Simulation summary

We ran BEEF-vdW on Mg4Cu2In (#166) and found that its formation enthalpy is -0.02 eV/atom.
When Sc2Si4O11 (#2) is calculated with HSE06+D3(BJ), the formation enthalpy is -3.06 eV/atom.
We ran DFT-HSE06 on W10AgAu (C2/m) and found that its formation enthalpy is 0.41 eV/atom.
We ran DFT-HSE06 on Sc2CAs (#194) and found that its formation enthalpy is -0.99 eV/atom.
We ran DFT-HSE06 on ordered Li2Te0.5Se0.5S2 (#12) and found that its formation enthalpy is -0.71 eV/atom.
When Sc2Zn (#63) is calculated with DFT-r2SCAN, the formation enthalpy is -0.27 eV/atom.
When ordered In0.75Ga0.25 (#221) is calculated with WC, the formation enthalpy is 0.04 eV/atom.
We ran DFT-HSE06 on LaPdO4 (#2) (remark: doubtful: the run may have ended in a false, metastable or unconverged electronic or spin state) and found that its formation enthalpy is -1.46 eV/atom.
When Cu2HgIn2Se3S2 (#8) is calculated with r2SCAN+rVV10 (remark: doubtful: it includes the strain energy of another functional's geometry), the formation enthalpy is -0.52 eV/atom.
When Ti3Co2IrAl6 (Cmmm) is calculated with rev-vdW-DF2, the formation enthalpy is -0.56 eV/atom.
We ran MACE-MPA-0 (machine-learned potential) on MoNiGe (#62) and found that its formation enthalpy is -0.22 eV/atom.
We ran optB88-vdW on LaBiIn2O6 (#44) and found that its formation enthalpy is -2.13 eV/atom.
When W2IrAg (#47) is calculated with MACE-MPA-0 (machine-learned potential), the formation enthalpy is 0.25 eV/atom.
We ran revTPSS on Ta2P (#189) and found that its formation enthalpy is -0.68 eV/atom.
When Hf2NbSn (#123) is calculated with rSCAN (remark: doubtful: it includes the strain energy of another functional's geometry), the formation enthalpy is -0.28 eV/atom.
When Zn2HgSeTe2 (Cm) is calculated with r2SCAN+rVV10 (remark: doubtful: it includes the strain energy of another functional's geometry), the formation enthalpy is -0.46 eV/atom.